1. LaYAl2O6 (R32), -1% biaxial strain in the (0001) plane: PBEsol calculated band gap 4.51 eV